Computed values

4-atom Co cluster on the hydroxylated m-HfO2 (-111) surface, with terminal and bridging OH coverages of 2.3 and 2.3 nm⁻², most stable isomer lying flat on the surface by r2SCAN+rVV10 → min. d(Co–Co), intracluster 2.22 Å, closest contact with a surface O atom 1.97 Å, net Bader charge of the cluster 0.50 e, Hirshfeld net spin population N↑ − N↓ of the cluster 8.1 μ_B, E_adh, frozen free-cluster reference (positive = bound) 5.96 eV